TaWO4 (Cmmm), (010) surface, 14.1 Å film
functional: DFT (r2SCAN)
mean nearest-neighbor separation: 1.972 angstrom
vertical distance between the film's topmost and bottommost nuclei: 13.81 angstrom
minimum distance between any two atoms: 1.852 angstrom

RuNi (R-3m), (10-10) face, 4.5 Å thick
functional: DFT (PBE)
mean nearest-neighbor separation: 2.466 angstrom
vertical distance between the film's topmost and bottommost nuclei: 3.500 angstrom
minimum distance between any two atoms: 2.394 angstrom

TiMoN (I41md), (110) face, 5.9 Å thick
functional: DFT (PBEsol)
mean nearest-neighbor separation: 1.961 angstrom
vertical distance between the film's topmost and bottommost nuclei: 4.472 angstrom
minimum distance between any two atoms: 1.861 angstrom

PdNiGeSi (Pmn21), (100) face, 6.7 Å thick
functional: DFT (PBE)
mean nearest-neighbor separation: 2.335 angstrom
vertical distance between the film's topmost and bottommost nuclei: 5.001 angstrom
minimum distance between any two atoms: 2.217 angstrom